HSE06 predicts that hexagonal sodium yttrium oxide (P63/mmc) (uniaxial strain ∥ [11-20]: +1%) has a computed band gap of 5.44 eV.